{"formula": "MgBi2O6", "sg": "P42/mnm", "case": "+3% uniaxial strain along [001], other dimensions held", "xc": "N12", "remark": "without LO-TO splitting", "top zone-centre optical mode [cm^-1]": 605}
{"formula": "Mg4SnS3Se2", "sg": "Imm2, no. 44", "xc": "r2SCAN", "volume per atom [Å^3/atom]": 20.3}